Simulation summary

formula & system & theory & remark & result \\
\hline
Al-decorated Σ19 (331)[11̄0] symmetric tilt GB in face-centred cubic Cu & 0.9 solute atoms per nm² & GGA-PBEsol & the same calculation in r2SCAN missed its lab check & most negative segregation energy among the sites, from the most stable site in bulk Cu (negative = attractive) -0.14 eV \\
titanium diffusion along the coincidence-site-lattice interface between copper (111) and nitrogen-terminated TiN(111) & matched at 4:3 surface cells, rotated by 30°, TiN strained by -2.4% and -2.4% & GGA-PBEsol & the same calculation in r2SCAN missed its lab check; an idealized interface & E_seg relative to the most stable bulk Cu site (negative = bound) -2.75 eV \\